{"formula": "Bi2Ge3Te6", "sg": "R3m", "case": "r2SCAN structure", "xc": "HSE06 hybrid DFT", "remark": "without dispersion, so weakly bound layers or chains may lie too far apart; its Fermi surface is small, so slight doping could change this greatly; it has a gap, or nearly one, in some functional, so may be no metal; this method found a gap on its coarse mesh, which may be false", "ρ₀λ product along a (constant mean free path approximation) [×10⁻¹⁶ Ω m²]": 345, "ρλ along the c axis at constant λ [×10⁻¹⁶ Ω m²]": 561, "ρ×λ figure of merit (constant mean free path, from the isotropic average of the conductivity tensor) [×10⁻¹⁶ Ω m²]": 396}
{"formula": "TaNiAs", "sg": "Pnma", "case": "r2SCAN structure, axes b < a < c", "xc": "HSE06 hybrid DFT", "ρ₀λ product along a (constant mean free path approximation) [×10⁻¹⁶ Ω m²]": 49.8, "b-axis ρ₀λ figure of merit in the constant-mean-free-path approximation [×10⁻¹⁶ Ω m²]": 55.2, "ρλ along the c axis at constant λ [×10⁻¹⁶ Ω m²]": 57.1, "ρ×λ figure of merit (constant mean free path, from the isotropic average of the conductivity tensor) [×10⁻¹⁶ Ω m²]": 53.8}
{"formula": "Li2Ta3N5", "sg": "C2/m", "case": "r2SCAN structure, axes b < c < a", "xc": "r²SCAN + SOC", "ρ×λ figure of merit (constant mean free path, from the isotropic average of the conductivity tensor) [×10⁻¹⁶ Ω m²]": 22.9}
{"formula": "half-Heusler MgPdSb", "sg": "F-43m", "xc": "DFT (PBEsol)", "remark": "not checked against measurements", "resistivity–mean free path product, constant-λ approximation [×10⁻¹⁶ Ω m²]": 11.3}
{"formula": "Li2Tl", "sg": "Cmcm", "case": "r2SCAN structure, axes a < c < b", "xc": "r2SCAN meta-GGA", "ρ₀λ product along a (constant mean free path approximation) [×10⁻¹⁶ Ω m²]": 15.0, "b-axis ρ₀λ figure of merit in the constant-mean-free-path approximation [×10⁻¹⁶ Ω m²]": 19.9, "ρλ along the c axis at constant λ [×10⁻¹⁶ Ω m²]": 11.4, "ρ×λ figure of merit (constant mean free path, from the isotropic average of the conductivity tensor) [×10⁻¹⁶ Ω m²]": 14.6}
{"formula": "FeB-type TiB", "xc": "LAK", "remark": "not checked against measurements", "ρ₀λ product along a (constant mean free path approximation) [×10⁻¹⁶ Ω m²]": 18.3, "b-axis ρ₀λ figure of merit in the constant-mean-free-path approximation [×10⁻¹⁶ Ω m²]": 6.04, "ρλ along the c axis at constant λ [×10⁻¹⁶ Ω m²]": 15.5, "orientation-averaged ρ₀λ figure of merit in the constant-mean-free-path approximation [×10⁻¹⁶ Ω m²]": 10.5}
{"formula": "InP3", "sg": "R-3m", "case": "r2SCAN structure", "xc": "LAK", "remark": "its Fermi surface is small, so slight doping could change this greatly", "ρ₀λ product along a (constant mean free path approximation) [×10⁻¹⁶ Ω m²]": 164, "ρλ along the c axis at constant λ [×10⁻¹⁶ Ω m²]": 146, "ρ×λ figure of merit (constant mean free path, from the isotropic average of the conductivity tensor) [×10⁻¹⁶ Ω m²]": 157}
{"formula": "BaPtIn2", "sg": "Cmcm", "case": "r2SCAN structure, axes a < c < b", "xc": "LAK", "ρ₀λ product along a (constant mean free path approximation) [×10⁻¹⁶ Ω m²]": 23.4, "b-axis ρ₀λ figure of merit in the constant-mean-free-path approximation [×10⁻¹⁶ Ω m²]": 24.6, "ρλ along the c axis at constant λ [×10⁻¹⁶ Ω m²]": 19.0, "ρ×λ figure of merit (constant mean free path, from the isotropic average of the conductivity tensor) [×10⁻¹⁶ Ω m²]": 22.1}
{"formula": "CaAuBi", "sg": "P63mc", "case": "r2SCAN structure", "xc": "LAK", "remark": "without dispersion, so weakly bound layers or chains may lie too far apart; its Fermi surface is small, so slight doping could change this greatly", "ρ₀λ product along a (constant mean free path approximation) [×10⁻¹⁶ Ω m²]": 165, "ρλ along the c axis at constant λ [×10⁻¹⁶ Ω m²]": 338, "ρ×λ figure of merit (constant mean free path, from the isotropic average of the conductivity tensor) [×10⁻¹⁶ Ω m²]": 199}
{"formula": "B2 TiOs", "case": "r2SCAN structure", "xc": "DFT (PBEsol)", "resistivity–mean free path product, constant-λ approximation [×10⁻¹⁶ Ω m²]": 19.0}
{"formula": "LaNi2Ge2", "sg": "I4/mmm", "case": "r2SCAN structure", "xc": "r²SCAN + SOC", "ρ₀λ product along a (constant mean free path approximation) [×10⁻¹⁶ Ω m²]": 12.3, "ρλ along the c axis at constant λ [×10⁻¹⁶ Ω m²]": 9.95, "ρ×λ figure of merit (constant mean free path, from the isotropic average of the conductivity tensor) [×10⁻¹⁶ Ω m²]": 11.4}
{"formula": "BaRu2Ge2", "sg": "Fddd", "case": "r2SCAN structure, axes a < b < c", "xc": "r2SCAN meta-GGA", "ρ₀λ product along a (constant mean free path approximation) [×10⁻¹⁶ Ω m²]": 53.8, "b-axis ρ₀λ figure of merit in the constant-mean-free-path approximation [×10⁻¹⁶ Ω m²]": 37.6, "ρλ along the c axis at constant λ [×10⁻¹⁶ Ω m²]": 95.1, "ρ×λ figure of merit (constant mean free path, from the isotropic average of the conductivity tensor) [×10⁻¹⁶ Ω m²]": 53.9}